- Rb$_{2}$ZnGeSe$_{4}$ in I-42m: PET-OMAD-S (machine-learned potential) (remark: without LO-TO splitting) maximum zone-center phonon frequency (no LO-TO splitting) 272 cm⁻¹
- Cd-Ag compound Cd$_{5}$Ag in P4/mmm: r²SCAN ρ$_{0λ}$ along c 8.524 10⁻¹⁶ Ω m²
- Hf$_{4}$AgC$_{2}$S in P-6m2: WC electronic DOS in a window of about ±0.2 eV centered on the Fermi energy 0.503 states/eV per atom
- LiLa$_{2}$NbO$_{6}$ (lithium lanthanum niobium oxide) in P2$_{1}$/c: WC atomic volume 13 Å³ per atom
- AuCrO$_{2}$ (gold chromium oxide) in P6$_{3}$/mmc: LAK (remark: not the ground state) total magnetic moment per atom 0.8 μB per atom
- GaAl$_{3}$N$_{2}$P$_{2}$ in P3m1: vdW-DF2 atomic volume 16 Å³ per atom
- CdSn$_{2}$I$_{6}$ (cadmium tin iodide) in C2/m, -0.5% [100] uniaxial strain: rVV10 elastic strain energy 0.061 meV/atom, axial stress under uniaxial loading (tensile positive) -0.084 GPa
- Y-Zn-Ga-Al compound YZn$_{2}$GaAl in Imm2: MACE-MPA-0 (machine-learned potential) compression modulus 80 GPa